Calculated properties

| compound | theory | computed widest gap in the density of states around E_F [eV] | computed energy separation between the highest filled and lowest empty states [eV] | measured |
|---|---|---|---|---|
| β-dimagnesium silicate | GGA-PBEsol | 4.615 | 4.615 | Mg2SiO4 (forsterite, Pnma): band gap = 8.7 eV (300 K, normal-incidence specular reflectance) |